formula  symmetry  method  density [g/cm³]  cohesive energy [eV/atom]
lithium hafnium nitride (Li₂HfN₂)  P3̄m1  r²SCAN  7.41  5.18